First-principles data

Mg$_7$HgZn$_4$O$_{12}$ [P3m1] / r2SCANh / net magnetization 0.00 μB/atom
tetragonal TbNi2Ge2 [I4/mmm, tetragonal] / r2SCAN (remark: 4f moments left out) / net magnetization 0.00 μB/atom
CuMgInTe3 [Cm] / r2SCAN / net magnetization 0.00 μB/atom
MgHg$_7$Zn$_8$S$_{16}$ [P1] / r2SCANh / net magnetization 0.00 μB/atom
NiRu63 [Fmm2] / r2SCAN / net magnetization 0.00 μB/atom
Mg$_{15}$WSi$_{16}$O$_{48}$ [Cm] / r2SCAN / net magnetization 0.00 μB/atom
W$_6$Fe$_6$C [Fd$\bar{3}$m] / r2SCAN / net magnetization 1.08 μB/atom
Mg$_2$NbN$_3$ [C2/m] / PBEsol / net magnetization 0.00 μB/atom
Bi$_2$TeO$_6$ [Cmce] / r2SCAN+rVV10 / net magnetization 0.00 μB/atom
PuNi$_2$Si$_2$ [I4/mmm] / r2SCAN+rVV10 / net magnetization 0.00 μB/atom
Cd$_2$TeS [Pna2$_1$] / r2SCAN+rVV10 / net magnetization 0.00 μB/atom
Ca$_2$Cu$_2$HfS$_5$ [C2/m] / HSE06 / net magnetization 0.00 μB/atom
Ag$_2$SiTe$_2$Se [Cmc2$_1$] / r2SCAN+rVV10 / net magnetization 0.00 μB/atom
TiNbTe$_4$ [P2/m] / vdW-DF3-opt2 / net magnetization 0.00 μB/atom
KRh$_2$B$_2$ [I4/mmm] / r2SCAN / net magnetization 0.00 μB/atom
Li$_3$Nd$_3$Mo$_2$O$_{12}$ [Ia$\bar{3}$d] / r2SCAN (remark: 4f moments left out) / net magnetization 0.00 μB/atom
Sr$_2$CuO$_3$ [Immm] / r2SCAN+rVV10 / net magnetization 0.00 μB/atom
Fe$_5$Be [Cmmm] / r2SCAN / net magnetization 2.10 μB/atom
YFeAl$_4$ [Pmma] / r2SCAN / net magnetization 0.00 μB/atom
SmAuIn [P$\bar{6}$2m] / r2SCAN (remark: 4f moments left out) / net magnetization 0.00 μB/atom
Sr2Ni12As7 [P-6] / r2SCAN / net magnetization 0.00 μB/atom
K$_2$NaBP$_2$ [C2/m] / HSE06+D3 / net magnetization 0.00 μB/atom
PbTi$_3$O$_7$ [P2$_1$/m] / r2SCAN / net magnetization 0.00 μB/atom
PdPtTe3 [R-3m] / r2SCAN+rVV10 / net magnetization 0.00 μB/atom